First-principles data

crystal & method & remark & activation barrier from the adsorbed reactant [eV] \\
\hline
CH$_{3}$O(ads) → CH$_{3}$(ads) + O(ads) on the Ir(100) surface & r²SCAN+rVV10//rev-vdW-DF2 & the same calculation in rev-vdW-DF2 missed its lab check & 1.78 \\